isolated Co_ad on pseudomorphic Co_2ML/Cu(100) by transition-state theory on PBEsol (remark: not checked against measurements; the added element's arrangement is assumed) → single-path hopping rate in the most favorable direction at 25 °C 0.12 s⁻¹, single-path hopping rate in the most favorable direction at 100 °C 62 s⁻¹, single-path hopping rate in the most favorable direction at 250 °C 76000 s⁻¹, single-path hopping rate in the most favorable direction at 400 °C 3.9e+06 s⁻¹